Calculations on Pt2NiCu3 (space group C2/m) with hybrid DFT (HSE06) yield a near-Fermi-level density of states (DOS, window half-width ≈ 0.4 eV) of 0.356 states/eV per atom.

With OFR2, we obtain for Mn2FePt2Ni7 (space group Cmmm) a near-Fermi-level density of states (DOS, window half-width ≈ 0.4 eV) of 0.731 states/eV per atom, a near-EF spin polarization of -17.24 % and a max. atomic spin moment ms of 3.568 μB.

With DFT (r2SCAN), we obtain for MnPd3Ga2 (space group P4/mmm) a near-Fermi-level density of states (DOS, window half-width ≈ 0.4 eV) of 0.399 states/eV per atom, a near-EF spin polarization of -11.85 % and a max. atomic spin moment ms of 4.259 μB.

Calculations on a neutral C_i center in MnFe2Co2Ni7 (space group P-4m2) (48-atom supercell) with DFT (PBEsol) yield a near-Fermi-level density of states (DOS, window half-width ≈ 0.4 eV) of 0.875 states/eV per atom, a near-EF spin polarization of -20.43 %, a total spin magnetic moment of the cell of 61.63 μB and a max. atomic spin moment ms of 3.073 μB.

Calculations on TiTe5 (space group Cmcm) with rVV10 (remark: doubtful) yield a near-Fermi-level density of states (DOS, window half-width ≈ 0.4 eV) of 0.292 states/eV per atom.

Calculations on a Si_Al center (next to 6 Al, 2 Cu and 6 Ni) in CoNi3Cu2Al6 (space group Amm2) (site fraction 1/12) with r²SCAN+rVV10+SOC yield a near-Fermi-level density of states (DOS, window half-width ≈ 0.4 eV) of 0.360 states/eV per atom.

With N12, we obtain for As substituting for Al in Ti3AlC (space group Pm-3m) (25% As) a near-Fermi-level density of states (DOS, window half-width ≈ 0.4 eV) of 0.720 states/eV per atom.

With hybrid DFT (HSE06), we obtain for a Sb_Sn center in ZrPt6Sn (space group P4/mmm) (site fraction 1/4) a near-Fermi-level density of states (DOS, window half-width ≈ 0.4 eV) of 0.193 states/eV per atom.